First-principles data

Calculations on O3 on a-SiO2 with 2.1 Me3SiO and 2.1 OH per nm² (adsorbed as the whole molecule, 0.69 per square nanometre) with r2SCAN+rVV10 (remark: not checked against measurements; one small patch, and a learned potential made the glass; the surface is metastable, as it has a lower form; at best metastable, as a reacted form is lower in r2SCAN+rVV10) yield an adsorption energy (negative if bound) of -0.33 eV.
Calculations on Ni in place of one Si atom 0.6 Å below the Ni-terminated δ-Ni2Si(100) surface (c > a > b cell setting) with r2SCAN+rVV10 on rescaled rev-vdW-DF2 geometries (remark: the same calculation in rev-vdW-DF2 missed its lab check on pure metals) yield a segregation energy (from the like site 3.5 Å deep, negative if this site is favored) of 0.37 eV.
With ωB97M-V//r2SCAN+rVV10, we obtain for SiH4(ads) on a-HfO2, OH site density 6.7 /nm² (adsorbed as the whole molecule, 0.84 per square nanometre) (remark: not checked against measurements; one small patch, and a learned potential made the glass) an adsorption energy (negative if bound) of -0.45 eV.
With r2SCAN ΔSCF on r2SCAN+rVV10 geometries, we obtain for a P atom (bonded to 3 H, and to Zn of the surface) of intact adsorbed PH3 on bare amorphous InGaZnO4 (coverage 0.86 per nm²) (remark: not checked against measurements; one small patch, and a learned potential made the glass) a core-level P 2p3/2 binding-energy shift (relative to P bonded to 3 H in gaseous PH3) of 0.91 eV, an initial-state part of the P 2p3/2 shift (relative to P bonded to 3 H in gaseous PH3) of 2.57 eV and a final-state (screening) part of the P 2p3/2 shift (relative to P bonded to 3 H in gaseous PH3) of -1.66 eV.
Calculations on SiMe3(NMe2) adsorbed on Si0.5Ge0.5(100)-(2×1), with one H on each dimer atom (adsorbed as the whole molecule, 0.82 per square nanometre) with HSE06-D3//r2SCAN+rVV10 (remark: not checked against measurements; one random arrangement of the alloy) yield an adsorption energy (negative if bound) of -0.59 eV.
Calculations on P at the Ru(0001)/TiN(111) coincidence interface with N-terminated TiN (1 solute per 1.01 nm², 16:13 surface unit cell match, twist angle 13.9°, TiN strain 0.3% and 0.3%) with RPBE (remark: the same calculation in r2SCAN missed its lab check; an idealized interface, with no sites tried inside the TiN) yield a Rice-Wang change in the work of separation per solute atom (negative if embrittling) (solute on the Ru fracture surface) of -1.62 eV.
With r2SCAN+rVV10//rev-vdW-DF2, we obtain for the elementary step BHOH* + * → BOH* + H* on Ru(0001) (remark: the same calculation in rev-vdW-DF2 missed its lab check; a bond is so stretched that an adsorbate may be little more than its pieces) an activation barrier from the adsorbed reactant of 0.00 eV.
With HSE06 ΔSCF on r2SCAN geometries, we obtain for a hydrogen interstitial defect neighboring a carbon antisite on the silicon site in 4H-silicon carbide (4H polytype, charge +1, on the Si site with 4 C at 1.88 to 1.89 Å, atom: C with 1 H at 1.09 Å and 3 Si at 1.85 to 1.86 Å, 1.1 Å from the defect) (remark: such values missed their lab check; it made C-H's shift too negative) a core-level C 1s binding-energy shift (relative to the same site in the perfect crystal) of 0.15 eV and a core-level C 1s binding-energy shift (relative to the mean over C's sites in the perfect crystal) of 0.12 eV.
With r2SCAN+rVV10, we obtain for Sc-doped layered hexagonal GaN (37.5% of cation sites, layers held flat) (fully relaxed, single Ga30Sc18N48 SQS) an effective coordination number of Ga of 4.1, a mean bond length of Ga of 2.007 Å, an effective coordination number of Sc of 4.7, a mean bond length of Sc of 2.125 Å, an effective coordination number of N of 4.3 and a mean bond length of N of 2.049 Å.
Calculations on an F atom (in C4HF5; bonded to C; F-C 1.39 Å; one of 3 alike) of reacted hexafluorobutadiene (split into C4HF5 (with H from the slab, on N) and F (with no bond to the surface)) on AlN(0001) with NH2 (θ = 3/4) and NH3 (θ = 1/4) coadsorbed on separate top-layer Al atoms (surface coverage 1.00 nm⁻²) with HSE06 ΔSCF on r2SCAN+rVV10 geometries (remark: its lab check passed, but had no case like this; the slab has an unscreened polarization field; the slab's own field lowers the top's lines by roughly 0.55 eV against the substrate's; other products may be lower) yield a core-level F 1s binding energy (from the vacuum level of the adsorbate-free surface, calibrated to one measured line) of 690.13 eV.
With HSE06 ΔSCF on r2SCAN geometries, we obtain for substitutional carbon neighboring substitutional bismuth in silicon (Si) (charge +1, atom: Bi with 1 C at 2.40 Å and 3 Si at 2.66 Å, part of the defect) (remark: such values missed their lab check, which had only other elements; one k-point can split like atoms by about 0.3 eV; the frozen core may make Bi's shifts too large) a core-level Bi 4f binding-energy shift (relative to Bi on Si's site at charge +1) of 0.29 eV.
With ωB97M-V//PBE0-D3(BJ), we obtain for the gas-phase reaction Al(NMe2)2(OH) → Al(NMe2)2 + OH (remark: not checked against measurements) a bond dissociation enthalpy at 298 K of 548.4 kJ/mol, a Gibbs energy of reaction at 298 K and 1 bar of 503 kJ/mol, a Gibbs energy of reaction at 500 K and 1 bar of 473 kJ/mol and a Gibbs energy of reaction at 700 K and 1 bar of 442 kJ/mol.